Simulation summary

Q: What does r2SCAN+U give for the Co(VO)2(PO4)2 (010) surface [P2_1/c] (P termination above CoO4, from the bulk band edges)?
A: The E_vac − E_VBM is 6.4 eV.

Q: What does r2SCAN+U give for the orthorhombic gallium ferrite (010) surface (O termination above a half layer of O and Fe)?
A: The outward relaxation of surface O atoms relative to the slab center is 0.06 Å.

Task: estimate the HSE06 result for Vac(Si) in MgCdSi2As4 [I-4] (2d position, fractional coordinates 0, 0.5, 0.75) (remark: further charges may be stable).
Answer: transition level (2+/0) above Ev 0.60 eV, transition level (2+/0) below Ec 1.28 eV, transition level (0/3−) above Ev 1.47 eV, transition level (0/3−) below Ec 0.41 eV, transition level (3−/4−) above Ev 1.74 eV and transition level (3−/4−) below Ec 0.15 eV

Q: What does r2SCAN give for the CuTi2O2(PO4)2 (10-2) surface [P2_1/c] (O termination above Ti)?
A: The local moment on the copper atoms nearest the surface is 0.61 Bohr magnetons.

Q: What does r2SCAN with HSE06 band edges give for Sn on Zn's site in Cu2ZnSnS4 [Pmn21] (remark: further charges may be stable)?
A: The emission linewidth at 300 K for hole capture by the 0 charge state is 0.29 eV.

Q: What does r2SCAN give for a self-localized electron in CuGa3As2Se2 [P-4m2] (remark: no self-trapped carrier was found)?
A: The self-trapping energy is 0.00 eV.

Q: What does r2SCAN+rVV10 with HSE06 band edges give for K(Ba) in BaZnSnS4 [Fdd2] (Wyckoff position 8a (0, 0, 0.5)) (remark: further charges may be stable)?
A: The emission linewidth at 300 K for electron capture by the 0 charge state is 0.43 eV.

Q: What does r2SCAN with HSE06 band edges give for C(As) in luzonite Ga3AlAs4 (at the allowed chemical potentials that minimize its formation energy)?
A: The energy of formation for net charge 0 with the electron chemical potential at the VBM is 2.13 eV and the energy of formation for net charge -1 with the electron chemical potential at the VBM is 2.17 eV.

Task: estimate the r2SCAN result for interstitial chlorine (Cl(i)) diffusion in θ-alumina [C2/m] (+1 charge state).
Answer: migration energy along [0 1 0] 0.24 eV, upper limit of the migration energy within the (2 0 -1) plane 2.51 eV and upper bound on the 3D migration barrier 2.73 eV

Q: What does r2SCAN give for Mo migration by the interstitial mechanism in TiO2 [P42/mnm] (rutile, charge +6) (remark: r2SCAN's barrier changed by +0.97 eV from the smaller supercell to the larger, so it may not be converged in the cell's size)?
A: The migration energy along [1 -1 0] is 1.18 eV and the upper bound on the 3D migration barrier is 1.38 eV.

Q: What does r2SCAN give for the tetravanadium heptoxide (134) surface [P-1] (3 O (out of 7 O) termination above a half layer of V, 4 O (out of 7 O) and 7 O)?
A: The tensile surface stress τ averaged over in-plane directions is 0.6 N/m.

Task: estimate the r2SCAN result for neutral Vac(Si) in lutetium pyrosilicate [P4_32_12] (Si-rich growth conditions).
Answer: ΔM_net 0.0 Bohr magnetons

Q: What does r2SCAN with HSE06 band edges give for Vac(O) in Bi2P4O13 [C2/c] (8f site at (0.11, 0.49, 0.39))?
A: The transition level (2+/0) above Ev is 3.00 eV, the transition level (2+/0) below Ec is 3.33 eV, the acceptor level (0/−) above Ev is 4.94 eV, the acceptor level (0/−) below Ec is 1.39 eV, the double acceptor level (−/2−) above Ev is 6.07 eV and the double acceptor level (−/2−) below Ec is 0.26 eV.

Q: What does r2SCAN give for interstitial sulfur (S(i)) diffusion in bixbyite indium oxide (+2 charge state) (remark: this method missed its lab check)?
A: The ΔEm for three-dimensional migration is 1.46 eV.

Task: estimate the r2SCAN result for neutral Vac(Si) in DyRh2Si2 [I4/mmm] (Si-rich growth conditions).
Answer: defect formation energy (no ionic relaxation) 3.49 eV and change in net magnetisation with 4f moments omitted 0.0 Bohr magnetons

Q: What does r2SCAN give for a statistically disordered mixed crystal of In0.625Mo0.375N [P6_3mc] (remark: The cell didn't keep the structure that is given, since its atoms moved up to 1.7 Å from their sites and it was strained by 5%, so its values are those of a distorted form)?
A: The mixing energy per atom (ΔE_mix) is 110.7 meV/atom, the alloy interaction parameter is 0.945 eV per shared site, the net spin magnetic moment per atom is 0.04 μB/atom, the crystal density is 6.88 g/cm³ and the excess volume relative to Vegard's law is 4.4 %.

Task: estimate the HSE06 result for the Si(C)–Sn(C) complex in carbon [Fd-3m] (remark: Si_C–Sn_C(-2) may not be converged).
Answer: spin magnetic moment in the -2 charge state 0 Bohr magnetons

Task: estimate the r2SCAN+rVV10 result for the (110) surface of BaS [Pm-3m] (ending in BaS over BaS).
Answer: position of filled surface states above the valence band edge 0.50 eV and tensile surface stress τ averaged over in-plane directions 1.0 N/m

Q: What does r2SCAN give for the F(O)–N(O) complex in zirconium silicate [I4_1/amd]?
A: The lowest energy found at a separation of 4.93 Å relative to the nearest-neighbor pair (charge state 0) is 0.33 eV.

Task: estimate the HSE06 result for the (21-34) surface of Bi6TeO12 [R-3] (ending in 2 O over 2 O and Bi6TeO4, from the bulk band edges).
Answer: E_vac − E_VBM 6.4 eV

Task: estimate the HSE06 result for the MnPtF6 (01-12) surface [R-3] (F termination above 2 F, from the bulk band edges).
Answer: E_vac − E_VBM 9.0 eV

Task: estimate the r2SCAN result for the MnPd5S (100) surface [P4/mmm] (a half layer of MnPd2 termination above Pd3S).
Answer: tensile surface stress τ averaged over in-plane directions 1.3 N/m

Task: estimate the DD-RSH-CAM result for Vac(Sb) in wurtzite indium antimonide.
Answer: donor level (+/0) above Ev 0.45 eV and donor level (+/0) below Ec 0.00 eV

Task: estimate the HSE06 result for the Mg(Ga)–Li(i) complex in gallium nitride.
Answer: E_bind for Mg(Ga)^- + Li(i)^+ -> (Mg(Ga)-Li(i))^0 (positive means attraction) 0.60 eV

Task: estimate the r2SCAN+rVV10 with HSE06 band edges result for N(Se) in Cd3BeSe4 [P-43m] (remark: further charges may be stable).
Answer: number of singly occupied orbitals in the 0 charge state 1 and number of singly occupied orbitals in the -1 charge state 0.00

Task: estimate the r2SCAN on a learned potential's paths result for Vac(O) migration in kusachiite (copper bismuth oxide) (ion charge: -2, path: the easiest that leads in all three directions).
Answer: 3D migration barrier 0.68 eV

Task: estimate the r2SCAN result for the Ni4Ge3Si (10-1) surface [Pm] (a half layer of Ge termination above Ge and Ni and, on the other side, a half layer of Ge termination above Ge and Si).
Answer: mean specific surface energy 1.59 J m⁻² and average tensile surface stress (τ11 + τ22)/2 2.0 N/m

Task: estimate the r2SCAN+rVV10 with HSE06 band edges result for Eu on Bi's site in AcBi3S6 [P21/m] (site 2e at 0.81 0.25 0.52).
Answer: number of singly occupied orbitals in the 0 charge state 6 and number of singly occupied orbitals in the -1 charge state 7

Q: What does r2SCAN give for a (310)-oriented surface of cubic strontium molybdate(IV) (Sr (out of SrMoO) termination above a half layer of O and SrMoO and, on the other side, a half layer of O termination above MoO (out of SrMoO) and 2 O)?
A: The mean specific surface energy is 1.50 J m⁻² and the average tensile surface stress (τ11 + τ22)/2 is 1.4 N/m.

Q: What does r2SCAN give for a random alloy of Ru0.75Mn0.25Si [P213]?
A: The mean absolute spin magnetic moment within Ru atomic spheres is 0.11 Bohr magnetons and the mean absolute spin magnetic moment within Mn atomic spheres is 2.59 Bohr magnetons.

Task: estimate the DD-RSH-CAM result for Vac(O) in perovskite lanthanum scandate (Wyck. 4c, x/a = 0.47, y/b = 0.25, z/c = 0.6) (remark: further charges may be stable).
Answer: double donor level (2+/+) above Ev 3.86 eV, double donor level (2+/+) below Ec 3.36 eV, donor level (+/0) above Ev 4.88 eV and donor level (+/0) below Ec 2.34 eV

Task: estimate the HSE06 result for Ni(B) in h-boron nitride.
Answer: 0–0 transition energy for electron capture starting from charge state 0 3.06 eV, lattice reorganization energy λ (e⁻ capture, initial q = 0) 0.41 eV, mean phonon energy Eph for capture of an electron by the 0 charge state 127 meV, classical barrier for nonradiative electron capture in the 0 charge state 4.31 eV, PL peak position for radiative electron capture by the 0 charge state 2.66 eV and emission linewidth at 300 K for electron capture by the 0 charge state 0.54 eV